DFT results

compound, system, functional, remark, result
•Si≡C_3 centre near the polar-face 4H-SiC/SiO2 interface, "0.8 Å into the 4H-SiC from interface 1, the Si face, (0001), of 4H-SiC against SiO2, total charge 0, reaction: Si-H + NH3 → Si-NH2 + H2", DFT-HSE06, one path at one site in one model; the bonds that change differ from those named; not checked against measurements, E_rel of the initial state (ref. charge-neutral passivated site alone and free NH3) 0.49 eV; final-state energy minus the summed energies of the separate neutral passivated site and gas-phase NH3 molecule 0.67 eV
"silicon dangling bond with two Si neighbors and one O neighbor, near the interface of a HfO2/SiO2 bilayer on Si(001)", "0.5 Å into the Si from interface 4, the lower (001) face of Si against SiO2, total charge 0, reaction: Si-H + NH3 → Si-NH2 + H2", DFT-HSE06, one path at one site in one model; the molecule starts bonded to another atom; not checked against measurements, E_rel of the initial state (ref. charge-neutral passivated site alone and free NH3) -1.30 eV
"near-interface Si dangling bond (back bonds: 2 N, 1 O) in Si4O5N2 on Si(001)", "1.9 Å into the amorphous Si4O5N2 from interface 1, total charge 0, reaction: Si-H + NH3 → Si-NH2 + H2", r²SCAN+rVV10, one path at one site in one model; an end point may not be fully relaxed; the path dips below its start; not checked against measurements, E_rel of the initial state (ref. charge-neutral passivated site alone and free NH3) -0.50 eV
"Si DB (back bonds: 2 Ge, 1 O) near the HfO2/SiO2/Si0.75Ge0.25(001) interface (Si0.75Ge0.25 pseudomorphic to Si)", "0.4 Å into the Si0.75Ge0.25 from interface 4, the lower (001) face of Si0.75Ge0.25 against SiO2, total charge 0, reaction: Si-H + NH3 → Si-NH2 + H2", RPBE, one path at one site in one model; not checked against measurements, E_rel of the initial state (ref. charge-neutral passivated site alone and free NH3) -0.75 eV; E(TS) w.r.t. isolated passivated site (q = 0) + gas-phase NH3 1.81 eV